With r²SCAN, we obtain for tetragonal Fe4PtPd3 (P4/mmm) (using the Fe4CoPd3 cell parameters) an average DOS within approximately ±0.2 eV of the Fermi level of 0.667 states/eV per atom, a degree of spin polarisation around EF of -67.43 % and a largest on-site spin moment of 3.250 μB. With GGA-PBEsol, we obtain for MnNiCu5 (Cm) (remark: not the ground state) an average DOS within approximately ±0.2 eV of the Fermi level of 0.597 states/eV per atom, a degree of spin polarisation around EF of -26.65 % and a largest on-site spin moment of 3.258 μB. With MS2, we obtain for cubic AuAgZn2 (Fm-3m) an average DOS within approximately ±0.2 eV of the Fermi level of 0.238 states/eV per atom and a mean carrier speed at the Fermi energy of 14.31 10⁵ m/s. With optPBE-vdW, we obtain for RhNi6Ag (P4/mmm) an average DOS within approximately ±0.2 eV of the Fermi level of 1.415 states/eV per atom, a degree of spin polarisation around EF of -53.02 % and a largest on-site spin moment of 0.760 μB. Calculations on NiAgAl4 (P3m1) with GGA-PBEsol (remark: doubtful) yield an average DOS within approximately ±0.2 eV of the Fermi level of 0.328 states/eV per atom. Calculations on Al3MoRu2 (P4/mmm) with r²SCAN yield an average DOS within approximately ±0.2 eV of the Fermi level of 0.500 states/eV per atom, a Hill-averaged shear modulus GH of 107.2 GPa, a polycrystalline Young's modulus (Hill) of 273.7 GPa, an elastic stiffness coefficient c11 of 347.0 GPa, an elastic stiffness coefficient c12 of 138.7 GPa and an elastic stiffness coefficient c13 of 144.6 GPa. With BEEF-vdW, we obtain for tetragonal Zr8W (I4/mmm) an average DOS within approximately ±0.2 eV of the Fermi level of 1.632 states/eV per atom. Calculations on orthorhombic K2BaIrO5 (Immm) (P = 8 GPa) with SCAN yield an average DOS within approximately ±0.2 eV of the Fermi level of 0.559 states/eV per atom.